DFT results

- amorphous InGaZnO4 of low density (5.24 g/cm³), O atom (bonded to 2 In, 1 Ga and 1 Zn; 2.79 Å from the defect) at an O vacancy (charge +2; the missing O was bonded to 2 In and 2 Zn; nearest metals Zn at 2.3 Å, In at 2.5 Å, Zn at 3.1 Å, Ga at 3.3 Å and In at 3.3 Å): HSE06 on r2SCAN geometries (remark: such values missed their lab check; a learned potential made the glass) nuclear quadrupole coupling constant C_Q of ¹⁷O -1.73 MHz